Simulation summary

Compound  Space group  Case  Theory  IP [eV]  measured
ordered W0.5Mo0.5Te2  Pmma  nanosheet, 1 ML  DFT (r2SCAN)  4.91  -
Cd3SeTe2  I-4m2  (100) surface, 9.0 Å film  DFT-PBEsol  5.34  -
Sn2Sb2Se5  Cm  (010) facet, 5.9 Å thick  WC  4.72  -
HfGeO4  Cmmm  (100) facet, 12.9 Å thick  PBE0@PBE  9.57  -
CsCl-type RbBr  -  (110) facet, 8.6 Å thick  PBE0@PBE  6.47  -
GeS2  P4_2/nmc  nanosheet, 1 ML  PBE+D3(BJ)  5.60  -
BiSb3Te6  -  nanosheet  HSEsol  5.47  -
SiGe3H  -  nanosheet, H → Br in the outermost H layer  vdW-DF  5.26  -
alpha-Ga2O3  R-3c  (0001) facet, 6.7 Å thick  AM05  7.16  -
ordered Sc0.5In0.5N  P4/mmm  (110) facet, 9.1 Å thick  DFT (r2SCAN)  3.88  -
Na6SbBi  P-6m2  (11-20) facet, 13.4 Å thick  DFT-PBEsol  3.54  -
Al2NP  P3m1  (11-20) facet, 5.2 Å thick  LAK  5.66  -
Bi4Sb2Te4S5  -  sheet  HSEsol  5.76  -
InCl  -  (001) film, about 9 Å thick, with Au for the outermost In  DFT-PBE  6.37  -
SnSi2  P3m1  (11-20) facet, 4.1 Å thick hydrogen-passivated film  DFT-PBE  5.06  -
PbCl2  Fm-3m  (110) facet, 12.2 Å thick  RPBE  6.41  -
rhombohedral CsGeBr3  -  (11-20) facet, 8.0 Å thick  DFT-PBE  5.80  -
pyrite-type MgF2  -  (001) facet, 7.4 Å thick  HSE06@PBE  9.97  -
Mg3SSe2  P3m1  (11-20) surface, 8.3 Å film  DFT-PBEsol  6.31  -
TiRbPBr2  P-6m2  (11-20) facet, 4.2 Å thick  DFT-PBE  3.26  -
ordered Cd0.5Zn0.5O  P3m1  (11-20) facet, 16.8 Å thick  DFT (r2SCAN)  5.63  -
InSb-I  -  (110) facet, 11.7 Å thick  DFT (r2SCAN)  4.76  ionisation energy 4.84 eV (single crystal, (110) face, 1x1 surface)
Zr2HfSe6  -  S-for-Se substitution in a sheet, 1/24 substitution  DFT-PBEsol  5.53  -
In3PAsSb  Imm2  (100) surface, 6.5 Å film  DFT-PBEsol  4.68  -